Computed values

CuBi3O6 (110) surface [No. 10], 12.6 Å thick film by HSE06 → ionization potential 5.95 eV
Na5InO4 (001) surface [No. 59], 10.9 Å thick film by HSE06 → ionization potential 5.20 eV
Mg2ZnO3, (001) film, t_film ≈ 13 Å, surface ∥ parent {100}_cubic, outermost Zn → Cd by LDA → ionization potential 3.51 eV
Ga6SbAs5 [P31m], (10-10) surface, 18.2 Å film by r2SCAN → ionization potential 4.98 eV
Sr2PtH6 (110) surface [No. 64], 10.3 Å thick film by PBEsol → ionization potential 3.70 eV
Na3LiWO5 (010) surface [No. 2], 11.4 Å thick film by GAM → ionization potential 4.21 eV
InAl3As4 (11-20) surface [No. 156], 4.1 Å thick film by LDA → ionization potential 5.65 eV
Cs2HgF4 (001) surface [No. 139], 7.1 Å thick film by WC → ionization potential 4.67 eV
CsK2CdF5 (100) surface [No. 71], 8.7 Å thick film by PBEsol → ionization potential 5.82 eV
vacancy-ordered double perovskite potassium hexachlorotitanate (111) surface, 22.5 Å thick film by r2SCAN+rVV10 → ionization potential 7.01 eV
Ti2Pt2InBi (110) surface [No. 122], 4.4 Å thick film by r2SCAN → ionization potential 4.16 eV
SrNi2F6 (11-20) surface [No. 162], 7.8 Å thick film by HSE06 → ionization potential 8.30 eV
CoO8Cl2, sheet by HSE12s → ionization potential 10.23 eV
Cs2SnHg2Te4 (100) surface [No. 12], 8.1 Å thick film by LDA → ionization potential 4.64 eV
Li2BrI (110) surface [No. 122], 6.4 Å thick film by PBEsol → ionization potential 6.57 eV
KNaC2 (010) surface [No. 62], 8.2 Å thick film by r2SCAN+D3(BJ)-ATM → ionization potential 4.94 eV